Simulation summary

SiO2 (amorphous, ordinary density, from bond switching), reaction Si-O + H2O → Si-OH + H-O of one molecule with one Si-O bond, at one 1.62 Å bond picked as typical, with the attacked Si bonded to 4 O, and the leaving O to 2 Si at an angle of 157° to the bond
functional: transition-state theory on r2SCAN+rVV10
remark: not checked against measurements; the glass is a bond-switching model; rough, as the saddle's unstable mode wasn't resolved; no tunnelling or back reaction
log₁₀ A (pre-exponential factor A in s⁻¹, with zero-point correction, 900 °C): 11.6

amorphous Si3N4 with 4.3 NH2 and 4.3 NH per 100 Å² of surface, reaction N-H* + RuCpEt(CO)2 → N-RuEt(CO)2* + CpH (RuCpEt(CO)2 = dicarbonyl(cyclopentadienyl)(ethyl)ruthenium) at a full inhibitor layer of acetylacetone (enol) (bound by Hacac + NH2* → C5H7O2* + NH3; 3.4 per nm²), less one molecule per cell,, 1.16 nm² cell
functional: optB88-vdW//r2SCAN+rVV10
remark: not checked against measurements; its edge-sharing tetrahedra may be unusually reactive; one patch of a glass that a learned potential made; the separated products may be too high; the slab has a lower form
reaction energy between isolated reactants and isolated products: 1.60 eV

bare NiAl(110) surface, surface Al atom (bonded to 6 Ni and 3 Al, and to O of the adsorbate; 0.2 Å above the adsorbate-free surface's top heavy atom) beside intact adsorbed MoOCl4, coverage 1.08 per nm²
functional: r2SCAN+rVV10
remark: may be in another magnetic state; at best metastable, as a reacted form is lower
min. Al-Ni bond distance: 2.48 angstrom
longest Al–Ni bond length: 2.64 angstrom
length of the shortest aluminum–aluminum bond: 2.88 angstrom
max. Al-Al bond distance: 3.02 angstrom
r(Al_surf–O_ads): 1.82 angstrom

isolated Sr atom on defective free-standing ML 1H-WS2 (one V_S, upper S sublayer), where it lands from above, in a periodic sheet of 80 atoms
functional: HSE06+rVV10 on r2SCAN+rVV10 geometries
HOMO energy relative to the vacuum level on the atom's side: -4.64 eV
LUMO level, with the atom-side vacuum level as zero: -3.42 eV

reaction of [Ge(C2H4NO2)(OH)3(H2O)] with C2H5NO2 in water to give [Ge(C2H4NO2)2(OH)2] and 2 H2O, ligand, in any protonation state: glycinate
functional: ωB97M-V/SMD//B3LYP-D4 with 12 explicit outer waters
remark: not checked against measurements, and ωB97M-V/SMD's mean absolute error on binding constants is 1.8 log units
logarithmic equilibrium constant log K at 25 °C: 3.2
standard reaction Gibbs energy at 25 °C: -18.5 kJ mol⁻¹

amorphous indium gallium oxide with an atomic In:Ga ratio of 1:5, O atom (bonded to 1 In and 2 Ga; 3.62 Å from the defect) at interstitial H (charge +1; as a hydroxyl; nearest metals Ga at 2.3 Å, Ga at 2.4 Å, Ga at 2.5 Å, In at 3.1 Å and In at 3.2 Å)
functional: LAK on r2SCAN geometries
remark: such values missed their lab check; a learned potential made the glass
oxygen-17 quadrupolar coupling C_Q: 5.25 MHz

C-type yttrium(III) oxide, oxygen–oxygen complex (O_i–O_i), in its lowest form at each charge
functional: DFT-r2SCAN
remark: the supercell may bias an open shell's anisotropy; not checked against measurements
lowest eigenvalue of the elastic dipole tensor in charge state +1, with the Fermi level at the VBM (positive for lattice expansion): 7.0 eV
elastic dipole tensor, middle principal component, q = +1, E_F at VBM, positive if the defect expands the lattice: 17.6 eV
highest principal component of the elastic dipole tensor, P_max (charge state +1, Fermi level at the valence band maximum, positive for expansion of the host): 22.0 eV

amorphous indium gallium oxide with an atomic In:Ga ratio of 1:2, O atom (bonded to 2 In and 1 Ga; 3.14 Å from the defect) at an O vacancy (charge +2; the missing O was bonded to 1 In and 2 Ga; nearest metals In at 1.9 Å, Ga at 2.0 Å, Ga at 2.1 Å, In at 3.3 Å and In at 3.4 Å)
functional: DFT-r2SCAN
remark: not checked against measurements; a learned potential made the glass; includes a lasting rearrangement of the glass; without the cell's charged background, about 0.2 eV higher per unit of positive charge; with the core hole its sign may differ
O 1s XPS binding energy shift (initial-state approximation) referenced to the mean of all O sites in the defect-free film: 0.25 eV
initial-state O 1s core-level binding energy shift relative to the same atom in the defect-free structure: 0.24 eV

boron at the Σ3 (111)[1-10] symmetric tilt grain boundary in fcc rhodium, one solute atom per 0.75 nm²
functional: DFT-PBEsol
remark: only its sign in r2SCAN was checked against measurements
Rice-Wang strengthening energy per solute atom (positive = strengthening, negative = embrittling), solute in its most stable site on either fracture surface: -0.32 eV

gas-phase dissociative ionization e⁻ + Zn(NHtBu)2 → Zn(NHtBu) + NHtBu⁺ (rearranged) + 2 e⁻
functional: PBE0-D3(BJ)//ωB97X-D3(BJ)
remark: not checked against measurements
thermochemical threshold E_th(0 K): 8.20 eV

HF2⁻ attack on a Si(OH)F2-OSiH3 cluster representing SiO2 with Si–O bond rupture in aqueous medium, 4 further explicit waters, etchant at 1 mol/L, associative path
functional: LC-ωPBE-D3(BJ)/SMD//B3LYP-D4
remark: this method missed its lab check; the change with temperature is unreliable
log10(k_Eyring/s⁻¹) per bond at 80 °C with 1 mol/L etchant: 6.8

zinc-blende gallium(III) antimonide, tungsten dopant on a gallium site (W_Ga), in the growth that favours it most, with chemical potentials relative to the elements of 0 eV for W and -0.42 eV for Ga
functional: r2SCAN+rVV10 with HSE06 band edges
remark: an unsure finite-size correction; not checked against measurements
E_f(q = +1, E_F = E_VBM): 3.10 eV
E_f(q = 0, E_F = E_VBM): 3.56 eV
E_f(q = -1, E_F = E_VBM): 4.28 eV
formation energy with the Fermi level at midgap: 3.54 eV

gas-phase reaction HfMe4 + H2O → HfMe3(OH) + CH4
functional: transition-state theory on ωB97M(2)//PBE0-D3(BJ)
remark: not checked against measurements; a structure keeps a stray imaginary mode; the reactants first form a complex; the barrier from the reactants' complex may be much higher
log10 of the pseudo-first-order rate constant in s⁻¹ at 100 Pa of co-reactant and 200 °C: 3.6
log10 of the pseudo-first-order rate constant in s⁻¹ at 100 Pa of co-reactant and 300 °C: 3.5
log10 of the pseudo-first-order rate constant in s⁻¹ at 100 Pa of co-reactant and 400 °C: 3.5

amorphous Ga2O3 (a-Ga2O3), O atom (bonded to 3 Ga; 2.88 Å from the defect) at an O vacancy holding one H (charge +1; as H on metal; the missing O was bonded to 3 Ga; nearest metals Ga at 1.8 Å, Ga at 1.8 Å, Ga at 2.6 Å, Ga at 3.1 Å and Ga at 3.4 Å)
functional: DFT-r2SCAN
remark: such values missed their lab check; a learned potential made the glass
oxygen-17 quadrupolar coupling C_Q: 6.59 MHz
EFG tensor asymmetry: 0.28

La-doped polar orthorhombic HfO2 (Pca2₁) with La on 6.25% of cation sites and charge-compensating vacancies on 1.56% of O sites, (111) film at -3% biaxial strain, one quasi-random Hf30La2O63 cell, single domain, axis 1 the long one and 3 along the polarization as counted from fluorite
functional: DFT-r2SCAN
remark: not checked against measurements
piezoelectric coefficient e33: -1.60 C m⁻²
piezoelectric coefficient e31: -1.30 C m⁻²
piezoelectric coefficient e32: -1.69 C m⁻²
piezoelectric coefficient e15: -0.10 C m⁻²
piezoelectric coefficient e24: 0.75 C m⁻²

clean amorphous InGaZnO4 surface, surface In atom (bonded to 4 O; 0.7 Å below the adsorbate-free surface's top heavy atom) beside reacted GaEt3 (split into C4H10Ga (on O) and C2H5 (on Ga)), coverage 0.86 per nm²
functional: PBEsol ΔSCF on r2SCAN+rVV10 geometries
remark: its lab check passed, but had no case like this; one small patch, and a learned potential made the glass; its calibration, in a metal, may not carry over; other products may be lower
In 3d5/2 binding energy (referenced to the vacuum level of the adsorbate-free surface, calibrated to one measured line): 450.51 eV